Task: estimate the PBEsol+DMFT result for spinel MgV2O4 (Fd-3m) (remark: not the ground state).
Answer: largest lasting moment of a d shell in the paramagnet 1.919 μB and largest instantaneous moment of a d shell 2.136 μB

Task: estimate the DD-RSH-CAM+SOC result for LaLuS2F2 (#12).
Answer: theoretical band gap 3.70 eV

Q: What does DFT (r2SCAN) give for MoRu2RhAl2 (P4mm)?
A: The resistivity times mean free path, ρλ (along c) is 51.05 10⁻¹⁶ Ω m².

Q: What does PET-MAD-S 1.6 (machine-learned potential) give for Na2LiRhH6 (#164) (-1.6% biaxial strain in the (0001) plane)?
A: The lowest optical phonon at the zone centre (negative if imaginary) is 135.8 cm⁻¹.

Task: estimate the r2SCAN50 result for MgHgZn2Se4 (#115) (-1.5% biaxial strain in the (001) plane) (remark: doubtful: differences from other cells or methods may come from unequal k-meshes, smearings or other settings).
Answer: theoretical smallest direct gap 4.020 eV

Q: What does HSE06+D3(BJ) give for ZrTe2 (R-3m) (remark: without LO-TO splitting)?
A: The top optical phonon is 234 cm⁻¹.

Task: estimate the HSE12 result for CdPt5As (P4/mmm).
Answer: density of states within about 0.2 eV of the Fermi level 0.304 states/eV per atom

Q: What does DFT (r2SCAN) give for Ca3Al (P-6m2)?
A: The theoretical band gap is 0.00 eV.

Task: estimate the DFT (PBEsol) result for Ge3SiO8 (#12).
Answer: bulk modulus 245 GPa

Task: estimate the DFT (PBEsol) result for RbKBi2F8 (#12).
Answer: theoretical band gap 4.66 eV

Q: What does PBEsol+SOC give for HfNbPtS6 (#156)?
A: The density of states within about 0.2 eV of the Fermi level is 0.288 states/eV per atom.

Task: estimate the DFT (LDA) result for Rh2Ga2Ge (#164).
Answer: density of states within about 0.2 eV of the Fermi level 0.514 states/eV per atom

Q: What does DFT (r2SCAN) give for B5P3AsSb (#160)?
A: The lowest optical phonon at the zone centre (negative if imaginary) is 97.79 cm⁻¹ and the lattice thermal conductivity across the c axis at 300 K is 205.9 W/(m K).

Q: What does DFT (PBEsol) give for TiRhGe (P63/mmc) (remark: without LO-TO splitting)?
A: The top optical phonon is 315 cm⁻¹.

Q: What does DFT (PBEsol) give for Ca2Zn4B4ON (Cmmm)?
A: The energy of formation is -0.48 eV per atom.

Q: What does M11 give for CsK3Cl4 (#65) (+4.5% biaxial strain in the (010) plane)?
A: The theoretical band gap is 10.30 eV.